Relaxed structures from a DFT study of the aqueous equilibrium [Zr(H3SiO4)(OH)(H2O)6]²⁺ + H4SiO4 ⇌ [Zr(H3SiO4)2(H2O)6]²⁺ + H2O; ligand, in any protonation state: silicate

They can include metastable forms and fragments. Learned potentials proposed many of the starting structures.

A dissolved species (18 H, 14 O, 2 Si and 1 Zr atoms, charge +2, singlet), relaxed in B3LYP-D4 in a continuum of water:
35
pbc="F F F"
Zr 0.686 0.115 -0.277
O -0.458 1.708 0.147
Si -1.891 2.386 -0.121
O -3.145 1.483 0.424
O -2.124 3.81 0.646
O -1.928 2.566 -1.768
O 0.336 -1.041 1.315
Si -0.447 -2.116 2.211
O 0.532 -3.324 2.732
O -1.168 -1.506 3.544
O -1.658 -2.651 1.225
O 0 0.783 -2.415
O 2.29 1.352 -1.338
O -1.428 -0.779 -0.681
O 2.805 -0.85 0.197
O 1.001 -1.723 -1.618
O 1.815 1.318 1.37
H -3.072 0.537 0.214
H -1.565 4.566 0.413
H -2.737 2.859 -2.214
H 1.164 -3.713 2.109
H -0.635 -1.325 4.333
H -2.375 -3.211 1.559
H -0.744 1.435 -2.413
H -0.203 0.125 -3.098
H 3.216 1.433 -1.058
H 2.261 1.41 -2.307
H -1.68 -1.558 -0.126
H -1.727 -0.954 -1.587
H 2.746 -1.721 0.622
H 3.459 -0.937 -0.516
H 1.864 -1.89 -2.031
H 0.326 -2.001 -2.258
H 1.72 2.283 1.309
H 2.765 1.133 1.456

A dissolved species (16 H, 13 O, 2 Si and 1 Zr atoms, charge +2, singlet), relaxed in B3LYP-D4 in a continuum of water:
32
pbc="F F F"
Zr -0.272 -0.324 0.585
O -1.214 1.263 -0.174
Si -2.161 2.004 -1.242
O -2.837 0.756 -2.084
O -1.367 2.933 -2.325
O -3.273 2.97 -0.528
O 0.956 -1.022 -0.803
Si 2.48 -1.204 -1.306
O 3.081 0.117 -2.059
O 2.673 -2.361 -2.44
O 3.291 -1.553 0.092
O -0.958 0.524 2.573
O -0.973 -2.182 1.637
O -1.935 -1.275 -0.59
O 1.414 -1.071 1.958
O 1.26 1.378 0.704
H -3.529 0.899 -2.747
H 1.965 1.41 1.37
H 3.008 0.971 -1.606
H -0.92 1.484 2.719
H 1.64 -0.563 2.753
H -1.913 -2.417 1.706
H -2.363 -0.714 -1.286
H 4.254 -1.655 0.102
H -3.762 2.632 0.238
H -1.043 3.806 -2.057
H 2.441 -3.277 -2.227
H 0.897 2.275 0.622
H -0.724 0.1 3.415
H -0.534 -2.459 2.459
H -1.84 -2.176 -0.938
H 2.258 -1.269 1.479

A dissolved species (14 H, 12 O, 2 Si and 1 Zr atoms, charge +2, singlet), relaxed in B3LYP-D4 in a continuum of water:
29
pbc="F F F"
Zr 0.37 -0.182 0.386
O 0.916 -0.656 -1.445
Si 1.447 -0.234 -2.916
O 3.027 -0.552 -3.181
O 1.151 1.391 -2.958
O 0.599 -1.082 -4.019
O -1.546 -0.592 0.546
Si -2.962 -0.454 1.326
O -3.564 -1.876 1.848
O -2.584 0.573 2.564
O -4.167 0.108 0.383
O 0.77 -2.09 1.406
O 0.183 1.815 -0.51
O 2.481 0.228 0.989
O 0.046 0.977 2.261
H 0.164 2.66 -0.033
H 1.653 -2.463 1.568
H 3.7 -0.039 -2.707
H -3.244 0.836 3.223
H 3.239 -0.03 0.437
H 1.47 1.954 -3.679
H -0.894 1.02 2.577
H -4.055 0.955 -0.072
H 0.902 -1.117 -4.939
H -3.037 -2.421 2.452
H 0.499 1.799 2.509
H 2.797 0.322 1.903
H 0.115 -2.8 1.513
H 0.524 1.951 -1.432

A dissolved species (18 H, 14 O, 2 Si and 1 Zr atoms, charge +2, singlet), relaxed in B3LYP-D4 in a continuum of water:
35
pbc="F F F"
Zr 0.662 0.162 -0.222
O -0.524 1.751 0.093
Si -1.958 2.386 -0.264
O -3.219 1.497 0.284
O -2.242 3.848 0.411
O -1.934 2.476 -1.919
O 0.275 -0.951 1.393
Si -0.404 -2.15 2.216
O 0.615 -3.419 2.426
O -0.935 -1.737 3.706
O -1.735 -2.544 1.326
O 0.053 0.724 -2.407
O 2.279 1.393 -1.265
O -1.433 -0.772 -0.665
O 2.779 -0.741 0.348
O 1.037 -1.726 -1.47
O 1.702 1.437 1.429
H -3.134 0.543 0.121
H -1.688 4.599 0.152
H -2.729 2.727 -2.414
H 1.137 -3.721 1.667
H -0.292 -1.626 4.422
H -2.336 -3.258 1.585
H -0.71 1.353 -2.464
H -0.093 0.037 -3.076
H 3.19 1.521 -0.954
H 2.281 1.431 -2.235
H -1.706 -1.519 -0.077
H -1.684 -1.006 -1.572
H 2.734 -1.595 0.81
H 3.464 -0.835 -0.335
H 1.918 -1.91 -1.835
H 0.391 -2.047 -2.119
H 1.587 2.397 1.345
H 2.651 1.276 1.558

A dissolved species with 12 outer waters (40 H, 25 O, 2 Si and 1 Zr atoms, charge +2, singlet), relaxed in B3LYP-D4 in a continuum of water:
68
pbc="F F F"
Zr 0.369 -0.862 -0.493
O -0.146 0.936 -1.206
Si -1.206 1.993 -1.803
O -2.367 1.106 -2.545
O -0.519 2.994 -2.888
O -1.836 2.888 -0.56
O 1.879 -1.155 -1.742
Si 3.478 -1.196 -2.014
O 4.065 0.244 -2.502
O 3.895 -2.196 -3.246
O 4.109 -1.695 -0.58
O -0.99 -0.581 1.277
O -0.08 -3.088 -0.356
O -1.413 -1.333 -1.741
O 1.878 -1.914 0.914
O 1.602 0.745 0.714
H -3.318 1.406 -2.594
H 2.144 0.37 1.427
H 3.79 1.038 -1.978
H -0.913 0.329 1.666
H 1.834 -2.031 1.896
H -0.869 -3.454 0.14
H -1.864 -0.537 -2.116
H 5.093 -1.725 -0.445
H -2.771 2.709 -0.259
H 0.265 3.528 -2.574
H 3.734 -3.145 -3.142
H 0.964 1.372 1.148
H -1.031 -1.245 2.029
H 0.695 -3.475 0.085
H -2.154 -1.924 -1.398
H 2.818 -1.882 0.616
O -4.311 2.222 0.177
H -4.765 2.704 0.884
H -4.191 1.291 0.5
O -0.368 5.213 0.052
H -0.133 5.158 0.991
H -0.973 4.454 -0.1
O -0.517 2.022 1.758
H -1.006 2.449 1.018
H -0.611 2.599 2.53
O -3.806 -0.362 0.842
H -4.202 -0.618 1.69
H -2.836 -0.42 0.986
O -1.081 -2.424 3.158
H -1.583 -2.22 3.962
H -0.134 -2.494 3.431
O 6.772 -1.761 -0.277
H 7.121 -0.979 0.181
H 7.09 -2.514 0.246
O 3.186 2.319 -0.952
H 2.639 1.807 -0.313
H 3.922 2.674 -0.43
O -3.486 -2.64 -0.772
H -3.112 -3.235 -0.086
H -3.801 -1.865 -0.255
O 1.51 4.391 -1.841
H 0.989 4.726 -1.075
H 2.114 3.703 -1.479
O 1.621 -2.372 3.571
H 2.086 -3.17 3.871
H 1.915 -1.665 4.17
O -2.053 -4.025 1.161
H -1.774 -3.566 1.99
H -2.024 -4.976 1.347
O -4.888 1.971 -2.49
H -4.891 2.097 -1.512
H -5.552 1.286 -2.664

A dissolved species with 12 outer waters (40 H, 25 O, 2 Si and 1 Zr atoms, charge +2, singlet), relaxed in B3LYP-D4 in a continuum of water:
68
pbc="F F F"
Zr 0.278 0.028 -1.041
O -0.544 1.651 -1.918
Si -2.002 2.302 -2.136
O -2.92 1.243 -2.975
O -1.989 3.692 -2.995
O -2.649 2.62 -0.636
O 1.716 -0.816 -2.13
Si 3.186 -1.488 -2.24
O 4.085 -0.873 -3.469
O 3.144 -3.077 -2.582
O 3.863 -1.166 -0.771
O -0.654 1.061 0.754
O -0.951 -1.562 -0.193
O -1.025 -0.782 -2.755
O 1.634 -0.772 0.635
O 1.85 1.672 -0.761
H -3.77 0.869 -2.58
H 2.698 1.416 -0.366
H 4.299 0.071 -3.451
H -0.22 1.943 0.951
H 1.693 -0.282 1.503
H -1.889 -1.709 -0.498
H -1.813 -0.23 -2.977
H 4.703 -1.62 -0.491
H -2.233 2.072 0.064
H -1.441 4.427 -2.681
H 2.523 -3.645 -2.048
H 1.506 2.432 -0.217
H -0.793 0.599 1.623
H -0.898 -1.941 0.727
H -1.293 -1.713 -2.798
H 2.564 -0.864 0.291
O -5.04 0.157 -1.886
H -5.264 0.796 -1.168
H -4.593 -0.597 -1.445
O -0.886 -0.165 3.138
H -1.566 0.072 3.786
H -0.98 -1.132 2.958
O 0.632 3.362 0.916
H -0.043 4.073 0.796
H 1.077 3.476 1.792
O 6.124 -2.412 -0.064
H 6.787 -1.825 0.334
H 5.981 -3.105 0.6
O -0.909 -2.708 2.228
H -0.042 -3.172 2.128
H -1.585 -3.392 2.346
O 2.009 3.2 3.245
H 1.577 3.494 4.061
H 1.939 2.215 3.256
O -3.5 -2.007 -0.896
H -3.931 -2.471 -0.16
H -3.535 -2.635 -1.636
O 1.739 0.448 3.025
H 2.294 -0.056 3.64
H 0.804 0.233 3.269
O 1.543 -3.463 1.411
H 1.643 -2.515 1.164
H 2.313 -3.677 1.959
O -1.478 5.029 0.366
H -1.939 5.434 1.117
H -2.057 4.296 0.074
O -5.375 2.235 -0.098
H -4.428 2.469 -0.21
H -5.475 2.03 0.844
O 1.467 -4.574 -1.117
H 0.553 -4.446 -1.415
H 1.485 -4.224 -0.194

A dissolved species with 12 outer waters (42 H, 26 O, 2 Si and 1 Zr atoms, charge +2, singlet), relaxed in B3LYP-D4 in a continuum of water:
71
pbc="F F F"
Zr -0.219 0.423 -0.269
O -1.361 1.806 0.617
Si -2.345 3.083 0.628
O -3.732 2.827 1.456
O -1.669 4.386 1.354
O -2.654 3.363 -0.971
O -0.083 -0.869 1.24
Si -0.442 -2.131 2.17
O 0.586 -3.382 1.917
O -0.393 -1.71 3.753
O -1.984 -2.576 1.793
O -1.604 1.133 -2.028
O 0.996 1.773 -1.592
O -2.298 -0.762 -0.264
O 2.03 -0.552 -0.348
O -0.069 -1.129 -1.94
O 1.212 1.618 1.125
H -4.203 1.998 1.184
H -0.7 4.486 1.212
H -3.363 4.001 -1.243
H 1.036 -3.399 1.036
H 0.274 -1 3.937
H -2.197 -3.537 1.667
H -2.044 1.996 -1.82
H -1.165 1.237 -2.898
H 1.964 1.947 -1.434
H 0.844 1.734 -2.566
H -2.295 -1.504 0.39
H -2.549 -1.15 -1.132
H 1.984 -1.543 -0.457
H 2.628 -0.234 -1.042
H 0.668 -1.075 -2.567
H -0.881 -1.39 -2.441
H 1.159 2.606 1.044
H 2.153 1.394 1.061
O 1.913 -3.224 -0.456
H 1.506 -3.622 -1.24
H 2.784 -3.689 -0.32
O -4.702 0.45 0.578
H -3.875 0.034 0.242
H -5.273 0.534 -0.201
O -2.515 -1.794 -2.822
H -2.744 -2.719 -3.003
H -2.962 -1.273 -3.508
O 0.129 1.516 -4.156
H 0.446 0.782 -4.706
H 0.081 2.284 -4.748
O 1.052 4.317 0.906
H 1.32 4.626 0.025
H 1.621 4.798 1.528
O 4.223 -4.429 0.179
H 5.005 -4.07 -0.267
H 4.272 -4.087 1.109
O -4.587 5.112 -1.661
H -5.161 4.798 -2.378
H -4.225 5.951 -1.989
O -2.573 -5.189 1.488
H -3.159 -5.364 0.735
H -1.771 -5.701 1.296
O 3.396 -0.802 2.138
H 4.191 -0.251 2.076
H 2.958 -0.721 1.262
O 1.489 0.292 3.859
H 2.222 -0.117 3.344
H 1.11 0.918 3.217
O 4.09 -3.414 2.698
H 3.855 -2.469 2.532
H 4.913 -3.387 3.209
O 3.59 2.26 -1.155
H 4.143 2.074 -1.93
H 3.957 1.7 -0.452

A dissolved species with 12 outer waters (42 H, 26 O, 2 Si and 1 Zr atoms, charge +2, singlet), relaxed in B3LYP-D4 in a continuum of water:
71
pbc="F F F"
Zr 0.545 -0.115 -0.036
O -0.713 1.267 0.74
Si -2.216 1.836 0.73
O -3.316 0.792 1.344
O -2.298 3.197 1.654
O -2.613 2.188 -0.829
O 0.045 -1.362 1.51
Si -0.574 -1.266 3
O -0.044 -2.555 3.864
O -0.099 0.112 3.747
O -2.223 -1.261 2.95
O -0.246 1.13 -1.861
O 2.215 1.194 -0.834
O -1.372 -1.124 -0.693
O 2.46 -1.432 0.372
O 1.05 -1.381 -1.854
O 1.72 0.862 1.782
H -2.986 0.1 1.96
H -1.631 3.906 1.434
H -3.403 1.781 -1.26
H 0.785 -2.956 3.517
H -0.72 0.881 3.886
H -2.579 -1.951 2.34
H -1.123 1.536 -1.674
H -0.314 0.685 -2.737
H 3.122 1.004 -0.488
H 2.302 1.239 -1.832
H -1.865 -1.747 -0.112
H -1.884 -1.039 -1.535
H 2.405 -2.029 1.151
H 3.318 -0.957 0.421
H 2.001 -1.438 -2.121
H 0.539 -1.225 -2.684
H 1.165 0.735 2.585
H 1.791 1.836 1.658
O 3.605 -1.393 -2.816
H 3.842 -2.099 -3.437
H 4.33 -1.365 -2.17
O -0.019 -3.992 0.678
H 0.038 -3.02 0.841
H 0.197 -4.103 -0.26
O -2.663 -3.006 0.876
H -3.465 -3.451 0.563
H -1.935 -3.66 0.807
O 2.652 1.15 -3.456
H 1.826 1.044 -3.952
H 3.041 0.248 -3.42
O -0.462 -0.563 -3.962
H -0.309 -0.511 -4.916
H -1.418 -0.76 -3.82
O -1.706 2.199 4.187
H -1.248 2.852 4.739
H -1.921 2.672 3.349
O -2.919 -0.997 -2.922
H -3.592 -0.299 -2.739
H -3.417 -1.816 -3.066
O 1.864 3.466 0.823
H 1.989 2.937 0.008
H 2.684 3.971 0.931
O -0.416 4.996 1.026
H 0.414 4.476 0.894
H -0.588 5.42 0.171
O -4.656 1.004 -2.165
H -5.071 1.565 -2.84
H -5.39 0.682 -1.616
O 2.158 -3.429 2.373
H 1.583 -3.948 1.772
H 2.889 -4.016 2.618
O 4.574 0.335 0.195
H 5.341 0.206 -0.386
H 4.922 0.765 0.993
